First-principles data

1. monoclinic F2O9Pb2Ti4 (#12): LDA enthalpy of formation -3.16 eV/atom